First-principles data

compound; system; method; remark; specific resistance added to the clean boundary's [fΩ m²]; specific resistance [fΩ m²]; mean electron reflection probability [%]; Landauer conductance per area [×10¹⁵ S/m²]
Sn-doped Σ3 (111)[1-10] coherent twin grain boundary of fcc Ir; substitutional solute on the Ir site, 3.12 atoms nm⁻²; PBEsol + Landauer transport; "the same calculation in r2SCAN missed its lab check on pure metals' clean boundaries; may not be converged"; 0.252; 0.349; 40.0; 1.147
P at the Σ11 (332)[1-10] symmetric tilt grain boundary in fcc Cu; substituting for Cu, 0.83 solute atoms per nm²; r2SCAN + Landauer transport; "this method missed its lab check on pure metals' clean boundaries; may not be converged"; 0.062; 0.245; 21.6; 0.8796
Cu at the Σ5 (310)[001] symmetric tilt grain boundary in bcc W; substituting for W, 1.26 solute atoms per nm²; LAK + Landauer transport; "the same calculation in r2SCAN missed its lab check on pure metals' clean boundaries; may not be converged"; 0.25; 1.54; 54.0; 0.3517
Ta substituting for Al at the Σ5 (310)[001] symmetric tilt grain boundary in L12 Al3Sc; 1.89 solute atoms per nm²; r2SCAN + Landauer transport; "this method missed its lab check on pure metals' clean boundaries; may not be converged"; 0.050; 1.84; 51.6; 0.2801